{"formula": "gaseous Sr(OH)", "case": "name: hydroxostrontium", "xc": "binary-encounter-Bethe (BEB) theory on Hartree-Fock orbitals with an ωB97M-V threshold", "remark": "this method missed its lab check", "maximum total electron ionization cross section σ_max [Å²]": 7.40}
{"formula": "gaseous SbO2", "case": "name: antimony dioxide", "xc": "binary-encounter-Bethe (BEB) theory on Hartree-Fock orbitals with an ωB97M-V threshold", "remark": "this method missed its lab check", "maximum total electron ionization cross section σ_max [Å²]": 7.07}
{"formula": "gaseous HNSi", "case": "name: iminosilylene", "xc": "binary-encounter-Bethe (BEB) theory on G0W0 levels//ωB97X-D3(BJ)", "remark": "this method missed its lab check", "maximum total electron ionization cross section σ_max [Å²]": 5.95}
{"formula": "gaseous BHFCl", "case": "name: chlorofluoroborane", "xc": "binary-encounter-Bethe (BEB) theory on Hartree-Fock orbitals with an ωB97M-V threshold", "remark": "this method missed its lab check", "maximum total electron ionization cross section σ_max [Å²]": 5.72}
{"formula": "gaseous SbOCl", "case": "name: chlorooxoantimony", "xc": "binary-encounter-Bethe (BEB) theory on Hartree-Fock orbitals with an ωB97M-V threshold", "remark": "this method missed its lab check", "maximum total electron ionization cross section σ_max [Å²]": 8.46}
{"formula": "gaseous SiH2(SiMe3)", "case": "name: dihydrido(trimethylsilyl)silicon", "xc": "binary-encounter-Bethe (BEB) theory on G0W0 levels//ωB97X-D3(BJ)", "remark": "this method missed its lab check", "maximum total electron ionization cross section σ_max [Å²]": 18.0}
{"formula": "gaseous B(CF3)2", "case": "name: bis(trifluoromethyl)boron", "xc": "binary-encounter-Bethe (BEB) theory on Hartree-Fock orbitals with an ωB97M-V threshold", "remark": "this method missed its lab check", "maximum total electron ionization cross section σ_max [Å²]": 9.61}
{"formula": "gaseous InClBr2", "case": "name: dibromochloroindium", "xc": "binary-encounter-Bethe (BEB) theory on Hartree-Fock orbitals with an ωB97M-V threshold", "remark": "this method missed its lab check", "maximum total electron ionization cross section σ_max [Å²]": 13.9}
{"formula": "gaseous MoCl2(OEt)", "case": "name: dichloro(ethoxo)molybdenum", "xc": "binary-encounter-Bethe (BEB) theory on G0W0 levels//ωB97X-D3(BJ)", "remark": "not checked against measurements", "maximum total electron ionization cross section σ_max [Å²]": 19.6, "incident electron energy at maximum ionization cross section [eV]": 74}
{"formula": "gaseous AlCl2(NSi2H6)", "case": "name: dichloro(disilylamido)aluminium", "xc": "binary-encounter-Bethe (BEB) theory on G0W0 levels//ωB97X-D3(BJ)", "remark": "this method missed its lab check", "maximum total electron ionization cross section σ_max [Å²]": 19.7}
{"formula": "gaseous GaCl2Br", "case": "name: bromodichlorogallium", "xc": "binary-encounter-Bethe (BEB) theory on G0W0 levels//ωB97X-D3(BJ)", "remark": "this method missed its lab check", "maximum total electron ionization cross section σ_max [Å²]": 13.0}
{"formula": "gaseous In(tBu)2", "case": "name: bis(tert-butyl)indium", "xc": "binary-encounter-Bethe (BEB) theory on Hartree-Fock orbitals with an ωB97M-V threshold", "remark": "this method missed its lab check", "maximum total electron ionization cross section σ_max [Å²]": 26.1}
{"formula": "gaseous SiMeBr2", "case": "name: dibromo(methyl)silicon", "xc": "binary-encounter-Bethe (BEB) theory on Hartree-Fock orbitals with an ωB97M-V threshold", "remark": "this method missed its lab check", "maximum total electron ionization cross section σ_max [Å²]": 13.8}
{"formula": "gaseous SiH2(NHMe2)", "case": "name: (dimethylamine)dihydridosilicon", "xc": "binary-encounter-Bethe (BEB) theory on Hartree-Fock orbitals with an ωB97M-V threshold", "remark": "this method missed its lab check", "maximum total electron ionization cross section σ_max [Å²]": 12.7}
{"formula": "gaseous AsMe2(NEtMe)", "case": "name: (ethylmethylamino)dimethylarsine", "xc": "binary-encounter-Bethe (BEB) theory on Hartree-Fock orbitals with an ωB97M-V threshold", "remark": "this method missed its lab check", "maximum total electron ionization cross section σ_max [Å²]": 20.3}
{"formula": "gaseous Mo(vinyl)F5", "case": "name: pentafluoro(vinyl)molybdenum", "xc": "binary-encounter-Bethe (BEB) theory on G0W0 levels//ωB97X-D3(BJ)", "remark": "not checked against measurements", "maximum total electron ionization cross section σ_max [Å²]": 14.8, "incident electron energy at maximum ionization cross section [eV]": 102}